DFT results

Calculations on Rb₂PbCrCl₆ (space group P1̄, #2) with r²SCAN+rVV10 yield an E_form of -1.81 eV per atom. With r²SCAN+rVV10, we obtain for KAuTe (space group P6₃/mmc, #194) a D_calc of 6.64 g/cc, a signed distance to the hull of all other phases (positive above) of -46 meV/atom, a cohesive energy of the solid of 3.14 eV per atom and a DOS at the Fermi level of 0.019 per eV per atom. With r²SCAN, we obtain for BaAg3(PO4)2 (space group C2/m) a mean atomic volume of 13.6 Å3/atom. Calculations on ZrCu₄Al (space group F4̄3m, #216) with r²SCAN yield a total magnetic moment per atom of 0.00 μ_B/atom. With r²SCAN, we obtain for RhPd₄Zn₅ (space group P4/mmm, #123) an E_form of -0.58 eV per atom. With HSE, we obtain for CsTaS3 (space group P63/mmc) a D_calc of 4.69 g/cc. Calculations on MgZrF₆ (space group Pn3̄, #201) with r²SCAN yield a D_calc of 3.06 g/cc, a signed distance to the hull of all other phases (positive above) of -3 meV/atom and a cohesive energy of the solid of 5.55 eV per atom. Calculations on Sr2FeF6 (space group Cmce) with GGA-PBE yield a total magnetic moment per atom of 0.44 μ_B/atom.